DFT results

Task: estimate the rev-vdW-DF2 result for Hf(NH)Cl₂(ads) on HfN(100) with Hf/N termination.
Answer: shortest bond from adsorbate Hf to surface N 2.08 Å, shortest bond from adsorbate Hf to surface Hf 3.05 Å, shortest bond from adsorbate Cl to surface Hf 2.62 Å, shortest bond from adsorbate N to surface Hf 2.16 Å, longest Hf-Cl bond length within the adsorbate 2.57 Å and Hf-N bond length within the adsorbate 1.97 Å